DFT results

Formula, Symmetry, System, Method, Result
Sc9ZrAl2, P4/mmm, "cadmium at the aluminum position, 1/4 substitution", DFT-r2SCAN, a-axis lattice constant 4.478 Å; unit-cell parameter c 13.65 Å; avg. dopant–NN distance (12 neighbors) 3.191 Å; volume change per atom 0.895 %
AlPS2Se2, P222, "silicon at the phosphorus position (next to 4 Se), 1/4 substitution", HSE06+D3(BJ), calculated widest DOS gap near the Fermi level E_F 2.406 eV; calculated energy of the lowest unoccupied state relative to the highest occupied state 0.000 eV